Simulation summary

DFT-r2SCAN gives CaAg₃Ge in P4mm (on the lattice of CaPd3Ge) a ρ × λ parallel to the c axis of 11.80 10⁻¹⁶ Ω m².
DFT-r2SCAN predicts that SrLaSi₄ in I4̄m2 has a ρ × λ parallel to the c axis of 35.81 10⁻¹⁶ Ω m².
DFT-r2SCAN gives LaIr₂B₂C in I4/mmm a ρ × λ parallel to the c axis of 17.59 10⁻¹⁶ Ω m².
DFT-r2SCAN gives CuPdNi₂Ge₂ in P4mm a ρ × λ parallel to the c axis of 17.54 10⁻¹⁶ Ω m².
DFT-r2SCAN predicts that CaAg₃Ga in I4mm has a ρ × λ parallel to the c axis of 12.84 10⁻¹⁶ Ω m².
DFT-PBEsol predicts that SrMgSi3 in I-4m2 has a ρ × λ parallel to the c axis of 19.38 10⁻¹⁶ Ω m².
DFT-r2SCAN gives TaNb₄ in I4/mmm a ρ × λ parallel to the c axis of 4.867 10⁻¹⁶ Ω m².
DFT-r2SCAN predicts that YTaB4 in P6/mmm (on the lattice of YVB4) has a ρ × λ parallel to the c axis of 29.79 10⁻¹⁶ Ω m².
DFT-PBEsol predicts that LuNi₂B₂C in I4/mmm (+0.5% uniaxial strain along [001]) has a ρ × λ parallel to the c axis of 9.620 10⁻¹⁶ Ω m², an E(ε) − E(0) of 0.201 meV/atom and a uniaxial stress (+ tensile, − compressive) of 1.295 GPa.
DFT-PBEsol gives Al₄SnSb in P4/mmm a ρ × λ parallel to the c axis of 6.755 10⁻¹⁶ Ω m².
DFT-PBEsol predicts that CaPdPtGa2 in I-4m2 (on the lattice of CaPdCuGa2) has a ρ × λ parallel to the c axis of 15.07 10⁻¹⁶ Ω m².
DFT-r2SCAN predicts that Sr2LaCu in P4mm has a ρ × λ parallel to the c axis of 19.04 10⁻¹⁶ Ω m².
DFT-r2SCAN gives Li₂Cu in P4/mmm a ρ × λ parallel to the c axis of 13.53 10⁻¹⁶ Ω m².
DFT-r2SCAN gives Mg₃Au₂In in P4/mmm a ρ × λ parallel to the c axis of 10.77 10⁻¹⁶ Ω m².
DFT-PBEsol predicts that TaNi₂As₂ in P3̄m1 has a ρ × λ parallel to the c axis of 11.50 10⁻¹⁶ Ω m².
DFT-r2SCAN predicts that HfZrNbN₂ in R3m has a ρ × λ parallel to the c axis of 8.121 10⁻¹⁶ Ω m².
DFT-r2SCAN gives LaCoGa₃ in I4mm a ρ × λ parallel to the c axis of 18.66 10⁻¹⁶ Ω m².
DFT-r2SCAN predicts that Y₃PtZn₂ in P3̄m1 (on the lattice of Sc3PtZn2) has a ρ × λ parallel to the c axis of 16.91 10⁻¹⁶ Ω m².
DFT-r2SCAN predicts that CuPdP in P4/nmm has a ρ × λ parallel to the c axis of 11.05 10⁻¹⁶ Ω m².
DFT-PBEsol gives LaRuRh₂B in P4/mmm (on the lattice of ScRuRh2B) a ρ × λ parallel to the c axis of 8.168 10⁻¹⁶ Ω m².
DFT-PBEsol predicts that YCu₃P in I4mm (on the lattice of YRh3P) has a ρ × λ parallel to the c axis of 10.40 10⁻¹⁶ Ω m².
SOGGA predicts that AgPt in P4/nmm (on the lattice of RuPt) has a ρ × λ parallel to the c axis of 14.98 10⁻¹⁶ Ω m².
DFT-r2SCAN gives Zr₂Ti₃Ir in R3̄m a ρ × λ parallel to the c axis of 13.47 10⁻¹⁶ Ω m².
DFT-r2SCAN gives SrPtP in P6₃/mmc (remark: doubtful) a ρ × λ parallel to the c axis of 149.6 10⁻¹⁶ Ω m².